| formula | symmetry | system | measured | method | formation energy [eV atom⁻¹] |
|---|---|---|---|---|---|
| hexagonal GeMo3P2Zr3 | #189 | - | - | r2SCAN | -0.86 |
| Ni2RhSb | P4/mmm | - | - | PBE | -0.18 |
| orthorhombic lutetium oxide bromide | #59 | - | - | r²SCAN+D4 | -3.15 |
| tetragonal F5KRb4 | #87 | - | - | r2SCAN | -2.88 |
| trigonal dipotassium sulfite | #164 | - | formation enthalpy -266.9 kcal/mol, or -1.929 eV/atom (hexagonal) | r2SCAN | -1.86 |
| tetragonal GeScTi | #129 | - | - | r2SCAN | -0.80 |
| tetragonal CdNi3Zn2 | #123 | - | - | r2SCAN | -0.14 |
| BaZnSbF | P4/nmm | - | - | HSE06 | -1.95 |
| orthorhombic InK2Sb2 | #63 | - | - | r²SCAN+rVV10 | -0.50 |
| Ti5B4N3 | P-3m1 | - | - | PBE | -1.36 |
| cubic Co3NPd | #221 | - | - | r2SCAN | -0.02 |
| SrAs2O6 | P-31m | - | - | r2SCAN | -1.93 |
| trigonal CoTe2Tl | #164 | - | - | r²SCAN+rVV10 | -0.18 |
| ZrVSb | P-3m1 | no spin | - | r2SCAN | -0.31 |
| tetragonal KMgNa2P | #129 | - | - | r²SCAN+rVV10 | -0.45 |
| tetragonal yttrium selenide fluoride | #129 | - | - | r2SCAN | -3.19 |
| trigonal Na20P3Sr6 | #147 | - | - | PBEsol | -0.27 |
| trigonal AlBr3Cl4Te | #143 | - | - | r²SCAN+D4 | -1.05 |
| rhombohedral Cl6Te | #148 | - | - | rev-vdW-DF2 | -0.52 |
| PbBiAsTe | P4/mmm | - | - | vdW-DF3-opt2 | -0.09 |
| hexagonal Cu3K2Se3 | #189 | - | - | r2SCAN | -0.65 |
| YPd2B2C | I4/mmm | - | - | PBE | -0.50 |
| PdO2 | P-3m1 | - | - | r²SCAN+rVV10 | -0.47 |
| monoclinic In5Sb | #12 | - | - | r²SCAN+rVV10 | -0.02 |
| BaMgB2O5 | C2 | - | - | r2SCAN | -2.91 |
| cubic lanthanum hydroxide oxide | #198 | - | - | r2SCAN | -2.71 |
| rhombohedral indium(II) telluride | #166 | - | InTe (I4/mcm): formation enthalpy -17.2 kcal/mol (298 K) | HSE06 | -0.46 |
| monoclinic H4K4PdTe | #12 | - | - | r2SCAN | -0.61 |
| monoclinic O13Rb2W4 | #14 | - | - | r2SCAN | -2.38 |
| monoclinic HLiO3PTl | #5 | - | - | r²SCAN+rVV10 | -1.81 |
| NaCo2P2 | I4/mmm | - | - | r2SCAN | -0.52 |
| Sc2MoReC4 | P-6m2 | - | - | PBEsol | -0.43 |